Experimentally, ZnSe (F-43m) has a hole mass of 0.6 m_e (density-of-states). Experimentally, ZnSe (phase not stated) has a hole mass of 0.6 m_e (300 K, zincblende and wurtzite not distinguished). At the DFT-r2SCAN level, rhombohedral ZnSe (zinc monoselenide) (R3m) shows a hole mass (in the ab plane) of 0.80 m_e and a hole mass (along c) of 1.3 m_e.

At the r2SCAN+rVV10 shifted to the HSE06 gap level, trigonal CsK3Na2As2 (P3m1) shows a computed onset above band gap of 0.22 eV, an onset of direct absorption at 10 per μm of 2.00 eV, a direct absorption at 589 nm of 15 per μm and an efficiency of an ideal solar cell 0.5 μm thick by direct absorption of 22.1 %.